Simulation summary

We ran r2SCAN meta-GGA on NiCuAg3 (space group P4/nmm, #129) (remark: the magnetic order is undecided) and found that its largest atomic moment is 0.67 μB, its magnetisation is 0.00 T, its size of the spin polarisation at Fermi level is 0.00 % and its lead of parallel spins over the best other order is 0.0 meV per magnetic atom. When TiMn (space group Pm-3m, #221) is calculated with r2SCAN meta-GGA (remark: the magnetic order is undecided), the largest atomic moment is 2.51 μB, the magnetisation is 0.39 T, the size of the spin polarisation at Fermi level is 76 % and the lead of parallel spins over the best other order is 1 meV per magnetic atom. We ran r2SCAN meta-GGA on YCo3Ti2N4 (space group C2/m, #12) (remark: the magnetic order is undecided) and found that its largest atomic moment is 2.09 μB, its magnetisation is 0.57 T and its size of the spin polarisation at Fermi level is 46 %. When NaLaFe2O6 (space group R32, #155) is calculated with r2SCAN meta-GGA, the largest atomic moment is 3.09 μB, the magnetisation is 0.82 T, the size of the spin polarisation at Fermi level is 2 % and the lead of parallel spins over the best other order is 4.6 meV per magnetic atom. When Mg3MnFe4Mo4O16 (space group Cm, #8) is calculated with r2SCAN+U, the largest atomic moment is 4.00 μB, the magnetisation is 0.33 T and the lead of parallel spins over the best other order is -200 meV per magnetic atom. When CsCl-type VRu is calculated with r2SCAN meta-GGA, the largest atomic moment is 0.93 μB, the magnetisation is 0.35 T, the size of the spin polarisation at Fermi level is 70 % and the lead of parallel spins over the best other order is 43 meV per magnetic atom. We ran r2SCAN+U+rVV10 on VSbO4Se (space group P1, #1) and found that its largest atomic moment is 1.54 μB, its magnetisation is 0.00 T and its lead of parallel spins over the best other order is -5 meV per magnetic atom. When Ni2C (space group R-3m, #166) is calculated with r2SCAN meta-GGA (remark: the magnetic order is undecided), the largest atomic moment is 0.86 μB, the magnetisation is 0.57 T, the size of the spin polarisation at Fermi level is 74 % and the lead of parallel spins over the best other order is 0.0 meV per magnetic atom.